{"compound": "YHfNbO6", "space_group": "P-31c", "method": "DD-RSH-CAM", "calculated energy band gap [eV]": 6.54}
{"compound": "PdS2Cl2", "space_group": "C2/m", "method": "PET-OMAD-S+D3(BJ) (machine-learned potential)", "cell volume per atom [Å³/atom]": 19.2}
{"compound": "La3YSb4", "space_group": "Cmmm", "method": "r2SCAN+rVV10", "remark": "doubtful: it includes the strain energy of another functional's geometry", "enthalpy of formation [eV per atom]": -1.49}
{"compound": "Ca2AuGa", "space_group": "Fm-3m", "method": "WC", "elastic constant C44 [GPa]": 38.37, "ν_H": 0.294, "polycrystalline longitudinal sound velocity [km/s]": 3.616, "S-wave velocity of the polycrystalline material [km/s]": 1.953, "elastic Debye temperature θ_D [K]": 227.3}